compound & space group & system & method & remark & result \\
\hline
RuGa & Pm-3m & slip on (110) with slip vector [001] & r2SCAN meta-GGA & not checked against measurements; this method probably overstates the magnetism & unstable stacking fault energy γ_usf with relaxation only normal to the slip plane 724 mJ/m²; fractional slip displacement at the energy maximum, relaxed only along the plane normal 0.5; ideal shear strength (atoms relaxed only normal to the slip plane) 10.15 GPa \\
RuAl & Pm-3m & slip by 1/2[1-11] on (110), under 2% tensile biaxial strain in the plane & RPBE on r2SCAN geometries & not checked against measurements & unstable stacking fault energy γ_usf with relaxation only normal to the slip plane 964 mJ/m²; generalized stacking fault energy (GSFE) at the end of the slip path, relaxed only normal to the fault plane 709 mJ/m² \\
TiSi2 & P6222 & slip by 1/3[2-1-10] on (01-10), between atomic planes 0.66 Å apart & PBEsol on r2SCAN geometries & not checked against measurements & γus (normal and lateral relaxation) 2124 mJ/m² \\
beryllium telluride & F-43m & glide on (111) with slip vector 1/2[1-10], shuffle-set slip & HSE06 on r2SCAN geometries & not checked against measurements & γus (normal and lateral relaxation) 1115 mJ/m² \\
gallium nitride & F-43m & glide on (111) with slip vector 1/6[11-2], glide set & LDA on r2SCAN geometries & not checked against measurements & unstable stacking fault energy γ_usf with relaxation only normal to the slip plane 1895 mJ/m²; generalized stacking fault energy (GSFE) at the end of the slip path, relaxed only normal to the fault plane -44.5 mJ/m² \\
alumina & R-3c & glide on (0001) with slip vector 1/3[11-20], d = 0.48 Å between the atomic planes on either side of the cut & HSE06 on r2SCAN geometries & not checked against measurements & unstable stacking fault energy γ_usf with relaxation only normal to the slip plane 3853 mJ/m² \\
TiB2 & P6/mmm & slip by 1/3[11-20] on (0001), between atomic planes 1.61 Å apart & LDA on r2SCAN geometries & not checked against measurements & γus (normal and lateral relaxation) 3586 mJ/m² \\
cadmium & P63/mmc & glide on (11-22) with slip vector 1/3[-1-123] & r2SCAN meta-GGA & not checked against measurements & γus (normal and lateral relaxation) 332 mJ/m²; fractional slip displacement at the energy maximum, with lateral as well as normal relaxation 0.78 \\